Computed values

Within r2SCAN + transition-state theory with a kT/h prefactor, a Si dangling bond (backed by two C and one N) near the interface of nitrided SiO2 on 4H-SiC(11-20) (0.6 Å into the 4H-SiC from interface 2, total charge 0, reaction: Si• + H2O → Si-OH + H) (remark: one path at one site in one model; the bonds that change differ from those named; an end point may not be fully relaxed; not checked against measurements) is found to have a log10 of the ZPE-corrected reverse rate constant in s⁻¹ at 125 °C of 2.2 and a log10 of the ZPE-corrected reverse rate constant in s⁻¹ at 400 °C of 6.8.
An O atom (bonded to 2 In and 2 Zn at 1.89 to 2.17 Å) in amorphous oxide with a metal composition of In:Ga:Zn = 4:1:1 (sample 1, generated by quenching, no defect introduced) was studied in r2SCAN (remark: such values missed their lab check; a learned potential made the glass), where its C_Q (e²qQ/h) of ¹⁷O equals 2.46 MHz and its EFG asymmetry parameter η equals 0.67.
Si-site Re (ReSi) in zinc-blende Ge0.5Si0.5 was studied in DD-RSH-CAM (remark: spin-orbit coupling matters here, and is left out; less sure for a partly filled d or f shell; a charge may not be stable), where its (+1/0) donor level above the valence band equals 0.10 eV and its (+1/0) donor level below the conduction band equals 0.91 eV.
Within a mean-field microkinetic model on RPBE//rev-vdW-DF2 (worse than guessing on published processes), thermal atomic layer deposition of WSi2 from WCl5 followed by SiH2Cl2 on the Si-terminated (112) surface of tetragonal WSi2 (doses: 10 Pa for 2 s then 100 Pa for 10 s, with 5 s purges) (remark: this model missed its lab check; some by-products' volatility is assumed; saturation is unsure, as dense layers rebuild the surface; no growth of WSi2; that may be false, as this functional puts deposition too far uphill) is found to have a net Si GPC at 300 °C of -0.12 atoms/nm² and a net W GPC at 300 °C of -0.057 atoms/nm².
2-atom Cu nucleus on Cu(111) (homoepitaxy) (lowest-energy geometry found, no chemical reaction with the support) was studied in RPBE (remark: the same calculation in r2SCAN+rVV10 missed its lab check), where its average adatom–adatom binding energy per atom of the cluster, isolated-adatom reference (positive = attractive) equals 0.07 eV, its reaction energy for cluster(N) → cluster(N−1) + isolated adatom, all adsorbed equals 0.14 eV, its per-atom energy with the bulk metal as zero equals 0.63 eV and its cluster binding energy per atom with respect to atoms in vacuum (> 0 if bound) equals 2.41 eV.
O-site As (AsO) in α-Al2O3 (space group R-3c) (q = +5, As relaxed off-site to a vacancy–interstitial-like geometry, no electron–phonon scattering, defect density 1e20 cm⁻³, isotropic average) was studied in HSE06 (partly with r2SCAN force constants) + T-matrix and Boltzmann transport (remark: the same calculation in r2SCAN missed its lab check on dopants that give free carriers; the defect's scattering is probably a little low; rough, as an atom is too loosely held to be harmonic), where its reduction in lattice thermal conductivity at 300 K equals 48 % and its defect-induced thermal resistivity at 300 K equals 25 m K/kW.
Within r2SCAN+rVV10, the reaction O-H* + Ru(tmm)(CO)3 → O-Ru(CO)3(tmm·H)* (Ru(tmm)(CO)3 = tricarbonyl(trimethylenemethane)ruthenium) at a full inhibitor layer of tris(dimethylamino)(methyl)silane (bound by SiMe(NMe2)3 + H* → SiC5H15N2* + C2H7N; 1.4 per nm²), less one molecule per cell, on OH-terminated amorphous SiO2 (4.1 OH nm⁻²) (1.45 nm² periodic slab model) (remark: one patch of a glass that a learned potential made; the slab has a lower form) is found to have a net Bader charge of the reacting O atom at the TS of -1.50 e, a net Bader charge of the reacting H atom at the TS of 0.28 e, a net Bader charge of the reacting Ru atom at the TS of 0.96 e and a net Bader charge of the reacting C atom at the TS of -0.20 e.
Interstitial C (C_i) diffusion in Ir (space group Fm-3m) was studied in PBEsol on rescaled r2SCAN geometries (remark: the same calculation in r2SCAN missed its lab check on diffusivities), where its E_m (3D diffusion, without ZPE) equals 1.69 eV and its energy barrier to diffusion in 3D with zero-point vibrational energy from r2SCAN equals 1.68 eV.
Within scalar-relativistic ωB97M-V, the Na–Te pair (neutral atoms, isolated) (head-on approach along the lowest potential curve found, at the stated c.m. energy) (remark: not checked against measurements) is found to have a turning-point distance for a collision energy of 1000 eV of 0.517 Å and a turning-point distance for a collision energy of 3000 eV of 0.3458 Å.
cyclo[CH2CH2CH2CHCHCH]* → chd* + H* on W(110) (chd: 1,3-cyclohexadiene) was studied in rev-vdW-DF2 (remark: this method missed its lab check), where its transition-state energy relative to the adsorbed reactant equals 0.26 eV.
gaseous SiBr (name: bromosilylidyne radical) was studied in ωB97M-V//ωB97X-D3(BJ), where its energy change of the cation on relaxation from the neutral geometry equals -0.14 eV and its E(anion//anion) − E(anion//neutral) equals -0.17 eV.
wurtzite Al0.67Sc0.33N with Y on 8.33% of the cation sites ((0001) film at 0% biaxial strain, one quasi-random Al28Sc16Y4N48 cell) was studied in LDA (remark: not checked against measurements), where its piezoelectrically stiffened longitudinal sound velocity along the c axis equals 8.08 km s⁻¹.
the reaction MoOCl4* → MoOCl3* + Cl* on Mo(110) precovered with 5.3 O per nm² (1.12 nm² cell) was studied in RPBE//rev-vdW-DF2 (remark: this method puts whole depositions too far uphill; the layer rearranges into a higher form than its reference, and a lower one may exist; an adsorbed state may be short-lived; it may split as it lands), where its reaction energy with each species adsorbed separately equals -0.77 eV.
the reaction 7 NiSi2(s) + Ni(CH2CHCH2)2(g) → 8 NiSi(s) + 6 SiC(s) + 5 H2(g) was studied in rev-vdW-DF2 (remark: this method missed its lab check, putting depositions too far uphill), where its electronic energy of reaction equals -5.51 eV, its Gibbs free energy of reaction at 200 °C and 1 bar partial pressure of each gas equals -8.08 eV, its Gibbs free energy of reaction at 300 °C and 1 bar partial pressure of each gas equals -8.41 eV and its Gibbs free energy of reaction at 400 °C and 1 bar partial pressure of each gas equals -8.75 eV.
Ru impurity in Mo1 N1 (space group Pnma) (element-rich limits at μ_i = μ_i(pure element) or where a vacancy formation energy reaches zero, other compounds neglected) was studied in optB86b-vdW on r2SCAN geometries (remark: the same calculation in r2SCAN missed its lab check; the perfect host can distort, which makes this less sure; this route is in doubt), where its equilibrium activation energy Q for diffusion via Mo vacancies in the Mo-rich limit, measured from its lowest-energy site equals 3.80 eV and its N-rich equilibrium activation enthalpy of diffusion via V_Mo, with its most stable site as the zero of energy equals 2.72 eV.
Within r2SCAN+rVV10, ZrO2 in the tetragonal P42/nmc phase with 6.25% silicon and 6.25% titanium substitution on the cation sublattice (relaxed lattice parameters and positions (zero stress), one Zr28Si2Ti2O64 SQS, no configurational averaging) (remark: the tetragonal cell is distorted, and is tetragonal only on average; the cell is held, and may deform if free) is found to have a mean Born effective charge on Si atoms of 3.93 e, a mean Born effective charge on Zr atoms of 5.43 e, a mean Born effective charge on Ti atoms of 5.37 e and a mean Born effective charge on O atoms of -2.66 e.
Within r2SCAN on r2SCAN+rVV10 geometries, a free-standing (111) film of 5 cation layers cut from monoclinic (P21/c) HfO2 (at -1.5% biaxial strain, bare) (remark: not checked against measurements) is found to have a γ_surf (mean of both faces, relative to the equally strained crystal) of 1.42 J/m², a total energy referenced to the zero-strain bulk monoclinic phase (space group P21/c) of 443.7 meV per cation, an energy of the corresponding bulk at the same strain with respect to unstrained monoclinic (P21/c) bulk of 25.0 meV per cation and a magnitude of the vacuum-level step across the film of 0.00 eV.
The reaction In (adatom) + Ge (top layer) → In (top layer) + Ge (adatom) (an adatom's exchange into the top layer) on clean 2×1 Si(001) with all top-layer sites occupied by germanium (2.36 nm² simulation cell) was studied in transition-state theory on HSE06-D3(BJ)//r2SCAN+rVV10 (remark: not checked against measurements; its electronic state is in doubt), where its log10 of k in 1/s for the activated step at a temperature of 400 °C equals -0.3, its log10 of k in 1/s for the activated step at a temperature of 600 °C equals 2.7, its log10 of k in 1/s for the activated step at a temperature of 800 °C equals 4.6 and its log10 of k in 1/s for the activated step at a temperature of 1000 °C equals 5.8.
Within HSE06-D3(BJ)//r2SCAN+rVV10, the reaction N-H* + Hf(NMe2)4 → N-Hf(NMe2)3* + HNMe2 (Hf(NMe2)4 = tetrakis(dimethylamido)hafnium) at a full inhibitor layer of butylamine (bound by BuNH2 → C4H11N*; 1.7 per nm²) on NH2/NH-terminated amorphous Si3N4 (4.3 NH2/nm², 4.3 NH/nm²) (1.16 nm² periodic slab model) (remark: not checked against measurements; its edge-sharing tetrahedra may be unusually reactive; one patch of a glass that a learned potential made; the reference layer relaxed to a lower form; the slab has a lower form) is found to have a transition-state level, with the zero of energy at the separated reactants of -0.78 eV, an activation barrier relative to the adsorbed state of 0.43 eV, a shift of the transition-state energy by the inhibitor, inhibited less uninhibited surface, each at its best site of 0.15 eV, a final-state energy with products adsorbed, relative to reactants at infinite separation of -1.48 eV and a ΔE_rxn (separated reactants → separated products) of -1.18 eV.
the In–I pair (neutral atoms, isolated) (lowest state found, E(AB) − E(A) − E(B)) was studied in scalar-relativistic MP2 (remark: not checked against measurements), where its V(r = 0.8 Å) equals 746.7 eV, its V(r = 0.9 Å) equals 475.9 eV, its V(r = 1 Å) equals 301.2 eV, its V(r = 1.1 Å) equals 191.8 eV, its V(r = 1.2 Å) equals 123.8 eV and its V(r = 1.3 Å) equals 81.05 eV.
Within PBEsol ΔSCF on r2SCAN geometries, Zn-site Mg complexed with interstitial H (Mg_Zn–H_i) in Ga1 In1 O4 Zn1 (space group P2/m) (Ga and Zn ordered in rows, charge +1, atom: Mg with 5 O at 1.94 to 2.16 Å, part of the defect) (remark: such values missed their lab check, which had only other elements; the frozen core may make Mg's shifts 10 to 20% too large) is found to have a Mg 2p BE shift referenced to the magnesium-on-zinc defect with charge 0 of 0.62 eV.
Interstitial O in PtAl (space group P213) was studied in RPBE (remark: not checked against measurements), where its ΔE_f relative to the most stable O site (Pt-rich limit set by E_f = 0 for a native defect) equals 0.10 eV, its ΔE_f relative to the most stable O site (Al-rich limit set by E_f = 0 for a native defect) equals 1.87 eV and its E_f − E_f,min for O sites at mid-range chemical potentials equals 0.98 eV.
atomic O adsorbed on a free monolayer of h-BN (coverage 0.74 per nm²) was studied in ωB97M-V//r2SCAN+rVV10 (remark: not checked against measurements), where its energy of adsorption, negative when adsorption is favorable equals -1.51 eV and its adsorption energy per half O2 molecule consumed, free O2 as reference equals 1.16 eV.
H3O⁺-mediated Si–O bond hydrolysis in Si(OH)3–OSiH3 (SiO2 cluster model) in aqueous solution (no further explicit waters, etchant at 1 mol/L, associative path) was studied in ωB97M-V/SMD//B3LYP-D4 (remark: this method missed its lab check; the change with temperature is unreliable; with so few waters the separated reactants lie too high, so the etchant seems too reactive), where its Gibbs free energy barrier at 80 °C (largest rise from the reactants or any preceding minimum) equals 82.6 kJ/mol, its log10 of the per-bond transition state theory rate in s⁻¹ at 80 °C in 1 M etchant equals 0.6, its Gibbs free energy barrier at 160 °C (largest rise from the reactants or any preceding minimum) equals 91.6 kJ/mol and its log10 of the per-bond transition state theory rate in s⁻¹ at 160 °C in 1 M etchant equals 1.9.